Relaxed structures from a DFT study of amorphous Ru50Nb50; melt-quenched

They can include metastable forms, forms that only their symmetry keeps from distorting, and reference structures, such as a clean host or a free molecule. Many lattices were held, and may come from another functional. Learned potentials proposed many of the starting structures, and made any amorphous part.

A cell of the glass (70 Nb and 70 Ru atoms), relaxed in PBEsol with its volume free:
140
Lattice="13.1045 0 0 0 13.1045 0 0 0 13.1045" pbc="T T T"
Ru 6.309 11.596 0.042
Ru 12.417 11.646 0.106
Nb 2.822 7.278 0.15
Ru 0.117 8.972 0.169
Ru 10.465 3.609 0.357
Nb 8.879 7.341 0.411
Ru 3.915 0.529 0.543
Nb 10.694 9.815 0.493
Ru 9.181 12.609 0.472
Nb 0.055 3.115 0.642
Nb 2.181 10.474 0.707
Nb 8.598 1.991 0.798
Nb 7.598 4.558 0.753
Nb 5.722 6.683 0.817
Nb 0.354 6.313 1.103
Ru 2.447 4.608 1.15
Nb 6.319 0.698 1.323
Nb 4.715 3.299 1.499
Ru 6.603 9.109 1.669
Ru 12.934 0.665 1.924
Ru 2.096 2.074 1.946
Ru 11.251 7.86 1.898
Nb 10.959 5.357 2.067
Ru 3.88 8.748 2.114
Nb 4.595 11.449 2.116
Nb 7.737 11.383 2.325
Ru 0.021 10.511 2.375
Nb 10.993 12.199 2.389
Ru 2.175 12.494 2.499
Nb 11.205 2.266 2.796
Ru 7.987 6.509 2.78
Nb 1.212 8.226 2.851
Ru 8.936 0.784 3.026
Ru 8.878 3.94 2.962
Nb 3.305 6.204 2.953
Nb 8.837 8.842 3.13
Nb 0.703 4.414 3.258
Nb 4.117 1.219 3.35
Nb 5.994 4.874 3.368
Ru 5.602 7.421 3.387
Nb 6.922 2.33 3.693
Ru 3.362 3.773 3.8
Ru 2.437 10.203 3.843
Ru 6.166 12.776 3.813
Ru 12.525 6.73 4.023
Ru 5.392 9.92 4.116
Ru 9.431 11.272 4.108
Nb 11.569 9.207 4.293
Nb 1.079 1.177 4.356
Ru 11.453 4.243 4.423
Ru 11.232 0.395 4.615
Nb 0.143 11.537 4.638
Nb 9.845 6.47 4.746
Nb 3.763 12.045 5.031
Ru 1.936 6.036 5.101
Nb 9.425 2.771 5.233
Ru 7.695 4.975 5.27
Nb 3.577 8.283 5.358
Nb 8.327 0.224 5.517
Ru 4.815 5.897 5.505
Nb 6.871 7.911 5.519
Ru 0.744 8.518 5.507
Ru 5.421 3.121 5.573
Ru 1.105 3.419 5.572
Nb 7.231 10.918 5.629
Ru 9.317 9.031 5.708
Ru 3.271 1.608 5.768
Nb 12.052 2.417 6.282
Nb 12.636 5.554 6.388
Nb 10.435 11.341 6.384
Ru 5.72 0.102 6.467
Nb 3.374 4.147 6.7
Ru 9.962 4.788 6.845
Ru 11.281 7.603 6.767
Nb 2.085 10.421 6.805
Ru 12.774 12.876 6.768
Nb 7.417 2.47 7.09
Nb 4.915 10.217 7.061
Ru 10.225 0.727 7.16
Ru 8.575 7.002 7.256
Nb 6.391 5.191 7.427
Nb 12.505 9.865 7.425
Ru 3.108 12.772 7.527
Nb 1.507 1.773 7.732
Nb 1.369 7.287 7.773
Ru 5.717 7.642 7.793
Ru 7.434 9.714 7.891
Nb 4.689 1.821 8.044
Ru 1.357 4.614 8.097
Nb 9.798 2.829 8.526
Ru 12.066 3.931 8.494
Ru 3.935 5.877 8.482
Ru 3.4 8.533 8.464
Nb 8.392 12.533 8.527
Nb 9.831 9.399 8.691
Ru 12.167 1.389 8.881
Ru 11.055 11.998 8.864
Nb 5.683 12.246 8.931
Nb 0.773 12.148 8.952
Nb 10.421 6.114 9.064
Ru 8.109 4.651 9.22
Ru 1.172 9.597 9.223
Ru 12.047 8.048 9.42
Ru 3.338 11.072 9.364
Ru 3.055 3.046 9.524
Ru 7.197 1.795 9.559
Nb 7.683 7.321 9.67
Ru 5.413 9.51 9.782
Ru 13.042 5.764 9.882
Nb 5.499 4.076 9.962
Ru 2.32 0.51 10.413
Ru 9.98 0.975 10.364
Nb 7.52 10.432 10.533
Nb 2.524 5.333 10.568
Ru 4.825 1.192 10.678
Nb 0.632 2.451 10.654
Nb 4.824 7.081 10.713
Nb 12.168 10.132 10.826
Ru 12.594 13.018 10.951
Nb 11.404 3.911 11.068
Ru 9.628 8.557 11.124
Ru 3.133 9.158 11.091
Nb 8.607 3.097 11.316
Nb 1 7.803 11.252
Nb 9.94 11.604 11.251
Ru 1.459 11.122 11.417
Nb 7.474 0.121 11.474
Ru 6.893 5.468 11.556
Ru 9.52 5.625 11.567
Nb 4.208 11.961 11.638
Ru 6.887 8.134 12.022
Ru 0.674 4.913 12.149
Nb 11.517 7.045 12.085
Nb 6.022 2.662 12.282
Nb 2.96 2.709 12.359
Ru 4.409 5.037 12.469
Nb 11.258 1.062 12.788
Nb 4.888 9.403 12.834
Nb 1.334 0.283 12.916
Ru 8.356 10.028 13.015

A cell of the glass (70 Nb and 70 Ru atoms), relaxed in PBEsol with its volume free:
140
Lattice="13.0756 0 0 0 13.0756 0 0 0 13.0756" pbc="T T T"
Ru 11.862 1.531 0.034
Nb 3.658 0.246 0.13
Ru 6.05 12.049 0.221
Ru 8.631 2.414 0.279
Ru 9.946 12.976 0.282
Nb 10.891 3.81 0.422
Nb 2.483 4.713 0.423
Nb 5.973 9.387 0.441
Nb 4.003 7.19 0.539
Ru 5.156 4.617 0.601
Nb 10.223 6.588 0.583
Ru 10.725 9.19 0.563
Nb 0.908 12.483 0.564
Ru 0.426 9.778 0.733
Nb 8.614 10.849 0.715
Nb 5.886 2.064 1.017
Nb 7.814 4.673 1.316
Ru 1.424 6.866 1.334
Ru 3.15 11.061 1.281
Ru 0.358 3.309 1.582
Ru 6.128 6.731 1.838
Nb 7.744 0.342 1.897
Ru 12.196 5.697 1.92
Ru 3.332 2.871 1.96
Nb 11.532 11.545 1.987
Nb 8.119 8.149 2.137
Ru 0.025 0.907 2.284
Nb 10.372 1.607 2.3
Nb 2.358 8.933 2.533
Nb 12.375 8.456 2.631
Nb 5.27 12.021 2.663
Nb 2.752 0.36 2.774
Ru 4.986 9.176 2.754
Ru 0.834 11.196 3.026
Ru 7.786 2.735 3.137
Ru 3.681 6.468 3.14
Ru 9.893 9.775 3.122
Ru 7.441 10.684 3.052
Nb 5.652 4.399 3.268
Nb 9.952 4.503 3.286
Nb 1.497 4.945 3.287
Ru 5.176 1.539 3.436
Ru 10.271 7.126 3.411
Ru 9.549 12.445 3.409
Ru 1.5 2.322 3.885
Nb 12.246 3.099 3.945
Ru 7.89 5.961 3.921
Ru 3.274 10.961 4.101
Ru 11.948 0.085 4.278
Ru 1.209 7.263 4.259
Nb 5.892 7.41 4.408
Ru 12.164 5.636 4.513
Nb 7.491 0.357 4.562
Ru 3.59 3.89 4.598
Ru 10.001 1.967 4.806
Nb 11.475 10.661 4.847
Ru 3.533 8.606 5.022
Nb 6.007 10.379 5.08
Nb 1.3 12.689 5.087
Nb 1.044 9.565 5.214
Nb 8.731 8.487 5.286
Nb 4.448 12.843 5.388
Ru 11.678 8.132 5.484
Ru 8.707 11.07 5.477
Nb 8.218 3.995 5.591
Nb 5.766 2.409 5.714
Ru 9.893 6.061 5.816
Ru 5.726 5.289 5.946
Nb 3.218 6.156 5.867
Nb 2.793 1.901 6.006
Ru 1.08 4.165 6.064
Ru 12.705 1.595 6.245
Nb 10.306 13.032 6.427
Nb 11.322 3.986 6.505
Nb 0.274 6.628 6.73
Ru 5.535 8.273 6.8
Ru 12.776 11.748 6.858
Nb 7.119 13.061 7.102
Ru 8.696 2.009 7.167
Nb 2.617 10.792 7.16
Ru 10.481 9.984 7.265
Ru 5.148 11.359 7.307
Nb 7.673 6.627 7.356
Ru 2.518 8.078 7.518
Nb 3.67 3.886 7.57
Nb 7.547 9.979 7.647
Ru 1.897 0.359 7.722
Nb 6.544 3.771 7.908
Nb 10.67 7.324 7.991
Nb 12.946 9.352 8.021
Nb 0.877 2.831 8.231
Nb 4.643 1.065 8.3
Ru 10.867 2.259 8.55
Nb 4.826 6.391 8.563
Nb 9.382 4.456 8.704
Ru 12.387 4.782 8.716
Nb 12.403 0.353 8.784
Nb 2.019 5.726 8.809
Nb 9.188 12.207 8.94
Nb 4.923 9.47 8.969
Ru 1.044 11.442 9.285
Ru 9.156 9.291 9.387
Ru 3.619 12.001 9.405
Ru 11.489 11.022 9.527
Ru 6.332 12.188 9.493
Nb 7.82 1.798 9.567
Ru 0.085 7.327 9.611
Ru 6.909 7.858 9.61
Ru 4.868 3.209 9.766
Nb 2.505 9.151 9.833
Ru 6.927 5.179 9.914
Ru 9.103 6.688 9.986
Nb 2.282 1.036 10.258
Ru 10.488 0.447 10.716
Ru 1.904 3.938 10.671
Nb 12.516 2.729 10.862
Nb 11.307 5.538 10.854
Nb 11.023 8.562 10.912
Nb 7.094 10.253 10.872
Ru 9.793 2.892 10.976
Ru 5.264 0.81 11.139
Nb 4.241 5.423 11.094
Ru 0.142 0.118 11.228
Ru 4.682 8.076 11.177
Nb 0.349 9.624 11.165
Ru 9.466 11.042 11.331
Nb 4.536 10.911 11.538
Nb 1.763 6.792 11.604
Ru 2.156 11.498 11.673
Nb 7.783 0.218 11.826
Nb 6.709 3.39 11.756
Ru 8.822 5.032 11.966
Nb 3.818 2.744 12.135
Nb 6.618 6.585 12.236
Nb 8.562 8.341 12.174
Nb 11.704 11.421 12.279
Ru 0.071 4.854 12.533
Ru 12.516 7.4 12.692
Ru 2.692 9.074 12.708
Ru 1.42 1.962 12.854

A cell of the glass (70 Nb and 70 Ru atoms), relaxed in PBEsol with its volume free:
140
Lattice="13.0656 0 0 0 13.0656 0 0 0 13.0656" pbc="T T T"
Nb 7.654 0.11 0.048
Nb 8.492 6.401 0.058
Ru 4.237 10.081 0.135
Ru 11.357 11.108 0.131
Nb 10.76 8.512 0.179
Ru 0.207 12.951 0.411
Nb 10.305 3.859 0.496
Ru 3.704 7.407 0.817
Nb 6.37 8.665 0.92
Ru 12.25 2.187 1.097
Nb 5.474 5.348 1.248
Nb 8.872 10.941 1.194
Nb 6.632 2.572 1.415
Ru 2.76 4.945 1.41
Nb 2.036 9.176 1.491
Ru 6.032 11.455 1.548
Ru 9.37 1.484 1.637
Nb 1.793 2.135 1.714
Nb 12.922 4.656 1.67
Ru 12.661 7.69 1.691
Nb 2.899 12.121 1.733
Ru 4.809 0.835 1.786
Ru 0.264 10.804 1.827
Ru 8.164 4.507 1.929
Ru 10.501 5.999 1.97
Ru 8.906 8.588 2.052
Nb 11.174 12.787 2.323
Ru 4.269 3.287 2.673
Ru 11.127 10.054 2.73
Ru 0.66 0.039 2.997
Nb 1.524 6.791 3.019
Ru 5.092 7.311 2.993
Nb 4.303 9.703 2.976
Ru 10.699 3.471 3.06
Nb 7.559 6.794 3.079
Nb 7.523 13.012 3.089
Ru 1.636 3.949 3.637
Nb 6.939 9.933 3.63
Nb 2.996 1.138 3.804
Nb 8.258 2.671 3.78
Nb 10.99 7.616 3.773
Ru 4.931 12.116 3.789
Ru 3.729 5.535 3.949
Nb 12.717 2.145 4.006
Nb 6.111 4.552 4.176
Nb 0.29 9.554 4.224
Ru 2.237 11.337 4.153
Ru 5.855 1.734 4.324
Nb 9.429 11.11 4.323
Ru 10.157 0.852 4.388
Ru 9.281 5.304 4.385
Nb 12.383 4.988 4.708
Ru 12.146 11.904 4.769
Ru 8.731 8.15 4.939
Nb 2.774 8.461 5.128
Nb 3.506 3.198 5.495
Nb 5.509 7.707 5.461
Ru 1.166 0.373 5.609
Ru 12.852 7.423 5.629
Nb 10.101 3.206 5.71
Ru 10.974 9.5 5.692
Ru 6.802 11.833 5.692
Nb 1.983 5.675 5.778
Nb 4.13 0.158 5.943
Nb 4.681 10.381 5.883
Nb 7.876 0.932 6.13
Ru 0.921 3.255 6.301
Ru 7.588 3.553 6.336
Nb 7.676 6.231 6.35
Ru 5.054 5.196 6.512
Nb 10.663 6.364 6.602
Nb 1.922 11 6.646
Ru 10.105 12.268 6.561
Nb 12.012 0.986 6.745
Nb 7.783 9.696 6.662
Nb 12.38 10.877 7.333
Nb 5.325 2.668 7.353
Ru 11.626 3.857 7.415
Ru 3.441 6.905 7.387
Ru 1.323 8.535 7.429
Nb 2.401 1.394 7.688
Ru 5.759 0.241 7.91
Ru 9.573 1.697 7.882
Nb 0.349 5.825 7.882
Ru 9.085 7.786 7.997
Ru 6.177 7.9 7.999
Ru 11.834 8.277 8.159
Ru 10.057 10.257 8.211
Ru 8.199 12.298 8.247
Ru 5.903 10.747 8.273
Ru 3.483 11.912 8.298
Nb 2.941 4.33 8.451
Nb 9.164 4.629 8.46
Nb 3.703 9.197 8.504
Ru 0.376 12.855 8.546
Ru 6.58 4.911 8.571
Nb 0.22 2.707 8.939
Nb 7.304 2.282 9.146
Nb 10.883 12.696 9.318
Ru 11.552 5.334 9.642
Nb 8.077 9.761 9.641
Nb 1.253 10.175 9.63
Nb 4.726 6.425 9.677
Ru 2.15 7.043 9.658
Nb 4.374 1.166 9.944
Nb 7.592 6.75 10
Nb 10.592 2.556 10.052
Ru 4.937 3.654 10.127
Nb 6.606 12.326 10.265
Ru 2.182 12.908 10.296
Nb 10.124 7.37 10.445
Ru 8.795 0.719 10.525
Ru 2.384 2.725 10.48
Nb 12.913 7.729 10.5
Nb 0.891 4.944 10.625
Nb 11.14 9.998 10.568
Ru 4.181 11.049 10.585
Nb 5.725 8.969 10.679
Ru 12.778 11.85 11.047
Ru 9.375 4.829 11.118
Nb 0.135 1.329 11.353
Nb 3.071 8.478 11.512
Ru 6.304 1.703 11.633
Ru 9.189 11.428 11.581
Ru 11.99 3.623 11.73
Nb 6.748 4.409 11.761
Nb 3.49 5.311 11.851
Ru 8.378 8.697 12.084
Ru 8.648 2.597 12.209
Ru 5.807 6.905 12.204
Ru 6.717 10.74 12.231
Nb 1.995 11.2 12.276
Nb 10.638 0.505 12.473
Ru 11.644 6.122 12.466
Ru 0.228 9.396 12.456
Nb 4.75 12.725 12.533
Ru 2.538 0.887 12.599
Ru 1.385 3.521 12.744
Nb 4.191 2.821 12.908
Nb 1.193 6.678 12.972
